DFT results

ScMn2Ge2 in I4/mmm by r2SCAN => formation energy -0.45 eV/atom
Ni3Zn5 in I4/mmm by r2SCAN => formation energy -0.21 eV/atom
CrP4O12 in C2/c by r2SCAN+U => formation energy -2.23 eV/atom
IrPd12Pt3 in P4/mmm by r2SCAN => formation energy 0.02 eV/atom
ZrCl4 in Pca21 by r2SCAN+rVV10 => formation energy -2.16 eV/atom [expt.: ZrCl4 (P2/c): formation enthalpy -980.5 kJ/mol (single crystal, 298 K)]
Cr4Rh4Pt5 in I4/m by r2SCAN => formation energy -0.26 eV/atom
Ba2Zn15Al2 in R-3m by r2SCAN => formation energy -0.17 eV/atom
LaPdGe in I4_1md by r2SCAN => formation energy -1.01 eV/atom
Mg2In2S5 in P-3m1 by r2SCAN+rVV10 => formation energy -1.16 eV/atom
Ta5Ru6Pt in Immm by r2SCAN => formation energy -0.43 eV/atom
CsPbPaS4 in Imma by r2SCAN+rVV10 => formation energy -1.41 eV/atom
FeIn2Te4 in I-4 by r2SCAN+rVV10 => formation energy -0.29 eV/atom
CaPd6Au2 in P4_2/mnm by r2SCAN => formation energy -0.30 eV/atom
C10H8N6O7 in P-1 by r2SCAN+rVV10 => formation energy -0.17 eV/atom
SrNiRuP2 in I-4m2 by r2SCAN => formation energy -0.91 eV/atom
CsS3 in P-1 by r2SCAN+rVV10 => formation energy -0.67 eV/atom
YCo6As4 in P-6m2 by r2SCAN => formation energy -0.36 eV/atom
Cu3Zn5 in P4/mmm by r2SCAN => formation energy -0.08 eV/atom
La6MgFe2 in Immm by r2SCAN => formation energy 0.07 eV/atom
Ba2GaSn2 in Amm2 by r2SCAN => formation energy -0.63 eV/atom
Nb4AuInC2 in P-6m2 by r2SCAN => formation energy -0.51 eV/atom
Ag3PdF7 in Cm by r2SCAN => formation energy -1.36 eV/atom
NaTlCu2F8 in I422 by r2SCAN => formation energy -2.12 eV/atom
TaNb2Ru5B2 in P4/mbm by r2SCAN => formation energy -0.55 eV/atom